Calculated properties

TiCpCl2 adsorbed on Si-terminated C54-TiSi2(111) precovered with 18.4 Si per nm² (1.36 nm² cell) was studied in rev-vdW-DF2 (remark: this method missed its lab check on clean surfaces; the surface itself rearranges; the layer rearranges into a lower form than its reference; an adsorbed state may be short-lived; the layer is metastable), where its ΔE_form (ref. Ti(s), CH₄(g), HCl(g), H₂(g)) equals 0.31 eV and its ΔE_ads relative to the clean surface (positive = weaker adsorption) equals -0.95 eV.
an O vacancy close to the interface between SiO₂ and 4H-SiC(112̄0) (4.7 Å into the amorphous SiO2 from interface 2, at a site bonded to 2 Si, Fermi level at the VBM of 4H-SiC, against O2 molecules) was studied in HISS (remark: one site in one model; not checked against measurements), where its E^f (q = +1) equals 5.27 eV and its E^f (q = 0) equals 5.76 eV.
Within HSE, an O vacancy near the interface of amorphous Al2O3 on amorphous SiO2 (0.1 Å into the amorphous SiO2 from interface 2, at a site bonded to 1 Al + 1 Si, Fermi level at the VBM of amorphous Al2O3, against O2 molecules) (remark: one site in one model; a nearby site is lower; a lower state of another sort isn't counted; includes a wider rearrangement of the stack; not converged with the cell's size; not checked against measurements) is found to have an E^f (q = +2) of 1.86 eV.
Within HSE06 (relaxed in HSE06), F interstitial in an amorphous In-Zn mixed oxide (In:Zn = 1:2 by moles of metal) (site of a threefold-coordinated fluoride anion at charge -1, F bound to Zn at 1.98 and 2.03 Å and In at 2.22 Å, E_F at the bottom of the conduction band, ½F₂ reference) (remark: a learned potential made the glass; not checked against measurements; one site in one model) is found to have a defect formation energy E^f[X^q] for q = -1 of -2.89 eV.